formula	space group	case	functional	result
rhombohedral CoFe6	R-3m	at 3 GPa	GGA-PBEsol	net magnetic moment 2.22 μB/atom
tetragonal Co3Cu2NiPd2	P-4m2	-	r2SCAN meta-GGA	formation energy 0.08 eV/atom